{"compound": "monoclinic HfO2", "space_group": "P21/c", "system": "complex formed by interstitial hydrogen and tin substituting for hafnium (H_{i}–Sn_{Hf}), total magnetic moment 1 μB for q = 0 and 0 μB for q = -1, metastable configuration at q = 0", "method": "DFT-HSE06", "remark": "one charge is never the lowest (negative U); it has rearranged away from the named sites; one vibration describes it poorly; the host also self-traps holes; such barriers missed their lab check, and real ones can be far lower", "ΔEb for hole capture, q = -1 (classical, from potential energy curves along the configuration coordinate) [eV]": 0.30, "ΔEb for h⁺ capture (Marcus), initial charge state -1 [eV]": 0.11}
{"compound": "GaN", "system": "complex formed by cadmium substituting for gallium and cadmium substituting for gallium (CdGa–CdGa), spin magnetic moments of 1 and 0 μB in charge states -1 and -2, respectively", "method": "DD-r2SCAN", "remark": "the pair isn't bound at some charges; such barriers missed their lab check, and real ones can be far lower", "classical thermal barrier for electron capture from the 1D configuration-coordinate model, starting charge state -1 [eV]": 1.17, "nonradiative electron capture barrier in the Marcus approximation, charge state -1 before capture [eV]": 1.63, "ΔEb for h⁺ capture (Marcus), initial charge state -2 [eV]": 0.78}